Compound, Case, Functional, Remark, Result
monoclinic hafnium oxide, "titanium–aluminum complex (TiHf–AlHf), charge 0, spin 1/2, about C1 symmetry, nucleus: Hf with 7 O at 2.02 to 2.26 Å, 2.26 Å from the atom with the most spin", DFT-HSE06, "a lower, rearranged state exists; the isotropic part lacks core polarization", isotropic component of the ¹⁷⁷Hf hyperfine tensor -16.8 MHz; axial part (A∥ − A_iso)/2 of the ¹⁷⁷Hf hyperfine tensor -0.86 MHz
"SiClI2(ads) → SiI2(ads) + Cl(ads) on HfSi(210) (Si termination, b < c < a setting)", -, harmonic transition-state theory on optB88-vdW//rev-vdW-DF2, "the same calculation in rev-vdW-DF2 missed its lab check on barriers; only an estimate, as no saddle converged", "log10 kf(200 °C) in s⁻¹ 10.7; log10 kf(300 °C) in s⁻¹ 11.1; log10 kf(400 °C) in s⁻¹ 11.3; log10 kb (s⁻¹ per site, unit coverages) at 300 °C 6.5"
2H-MoTe2 (P63/mmc) with C on 2.08% of the Te sites (5.4×10²⁰ cm⁻³), "bulk layered crystal, periodic array of neutral dopants, at the undoped r2SCAN+rVV10 lattice, no spin-orbit coupling", LAK on r²SCAN+rVV10 geometries, not checked against measurements, host-core-aligned shift of the valence band maximum (VBM) with doping -0.085 eV; Bloch spectral weight of the VB edge 85 %; C contribution to the valence band maximum 1.4 %; EC(doped) − EC(undoped) with the host cores aligned 0.006 eV; remaining spectral weight at the bottom of the conduction band 92 %; carbon character of the conduction band edge 1.9 %
InN:Ge (P6₃mc) with [Ge] = 8.9×10²⁰ cm⁻³ (2.78% of In sites), "periodic array of neutral dopants, at the undoped r2SCAN lattice, no spin-orbit coupling", TASK on r²SCAN geometries, the same calculation in HSE06 missed its lab check, "m*_opt ∥ c (undoped host, rigid bands, same n) 0.367 m_0; free-carrier optical mass for light polarized perpendicular to c (rigid-band host, equal electron concentration) 0.403 m_0"
interstitial H near the Si(001)/Al2O3 interface, "7.9 Å into the Si from interface 2, the lower (001) face of Si against Al2O3, bonded to 2 Si at charge +1, bonded to 1 Si at charge -1", DFT-HSE06, one site in one model; a metastable level; its depth differs with its charge; this method missed its lab check; includes rebonding, "unrelaxed charge transition level (+1 → 0, initial-state geometry) with respect to the valence band top of Si 1.09 eV; Franck-Condon relaxation energy in charge state 0 after the vertical transition from +1 0.22 eV; unrelaxed charge transition level (0 → +1, initial-state geometry) with respect to the valence band top of Si 0.79 eV; Franck-Condon relaxation energy in charge state +1 after the vertical transition from 0 0.08 eV; mass-weighted displacement ΔQ between charge states +1 and 0 5.2 amu^½ Å"
HfO2/SiO2 on Si0.5Ge0.5(001) pseudomorphically strained to Si, "Si atom (bonded to 1 P at 2.29 Å and 3 Si at 2.35 to 2.40 Å; bonded to the added P; 1.8 Å into the Si0.5Ge0.5 from the Si0.5Ge0.5/SiO2 interface at the channel's upper face) at a Si dangling bond (backed by one Ge, one O and one Si) with P in place of the Si (charge 0; 0.5 Å into the Si0.5Ge0.5 from the Si0.5Ge0.5/SiO2 interface at the channel's upper face) in a stack", PBEsol ΔSCF on HSE06 geometries, atoms' shifts narrowly missed their lab check; one small model of the interface; the alloy is an ordered stand-in; the frozen core made Si's shifts 12% too large in test molecules, "Si 2p XPS chemical shift relative to the average binding energy inside defect-free Si0.5Ge0.5 0.04 eV; initial-state component of the Si 2p binding-energy shift, referenced to the average peak position inside the pristine Si0.5Ge0.5 -0.12 eV; contribution of final-state effects to the silicon 2p XPS peak shift from the mean position inside the Si0.5Ge0.5 without the defect 0.16 eV"
"Sr,Mo-codoped polar orthorhombic HfO2 (Pca2₁) with 6.25% Sr and 6.25% Mo on the cation sites", "stress-free, one quasi-random Hf28Sr2Mo2O64 cell, uniform polarization reversal with oxygen crossing the cation planes, through Pbcm", DFT-r2SCAN, the same calculation in r2SCAN+rVV10 missed its lab check; real films switch at far lower fields, "forward-switching intrinsic Ec, from the steepest gradient of the energy–polarization path 18.4 MV/cm; intrinsic coercive field from max. dE/dP along the path, backward switching 16.9 MV/cm"
Ta_2/C54-TiSi2(001) (bare), "lowest form found, including any reaction with the surface", r²SCAN+rVV10, "this method missed its lab check; may include a change of the surface itself; it reacts with the surface, and a lower structure may well be missing; the thin slab distorts; the surface is metastable, as it has a lower form", "cluster binding energy per atom vs. separated adatoms on the surface (positive = bound) -0.75 eV; formation energy per atom relative to the bulk metal -0.34 eV; average binding energy per atom of the supported cluster, free-atom reference (positive = bound) 8.64 eV"
gas-phase ligand-exchange reaction Co(CH2CHCH2)(CO)3 + Al(C2H5)3 → Co(C2H5)(CO)3 + Al(CH2CHCH2)(C2H5)2, -, ωB97M-V//ωB97X-D3(BJ), not checked against measurements; a lower saddle may exist, H(TS) − ΣH(isolated starting reactants) at 298 K for step 2 of 2 on the singlet path 46.1 kJ mol⁻¹
pristine rhodium (111) substrate, "Si atom (in C4H10NSi; bonded to N, and to 3 Rh of the surface) of reacted SiH3(NEt2) (split into C4H10NSi (on Rh) and 3 × H (on Rh)), coverage 1.01 per nm²", PBEsol ΔSCF on r²SCAN+rVV10 geometries, not checked against measurements; other products may be lower, "core-level Si 2p3/2 binding-energy shift (relative to Si bonded to 3 H and N in gaseous SiH3(NEt2), after adding the adsorbate-free surface's work function) -1.74 eV"
initially unpassivated iridium (100) surface with nitrogen adsorbed to an areal density of 10.2 atoms/nm², 1.18 nm² cell, RPBE//r²SCAN+rVV10, "a rebuilt layer, which a real surface needn't reach; r2SCAN+rVV10 missed its lab check on level shifts", electron work function 5.46 eV; work function change relative to the unmodified surface 0.06 eV
the reaction SiH3N(CH3)2* → N(CH3)2* + SiH3* on Si-terminated tetragonal MoSi2(112) precovered with 8.1 Cl per nm², 1.24 nm² cell, r²SCAN+rVV10//rev-vdW-DF2, "the same calculation in rev-vdW-DF2 missed its lab check on clean surfaces' barriers; the layer has a lower arrangement that the search missed; the surface itself rearranges; the layer rearranges into a higher form than its reference, and a lower one may exist; may include a further rebuilding of the surface", transition-state energy referenced to the vapour-phase reactant 2.92 eV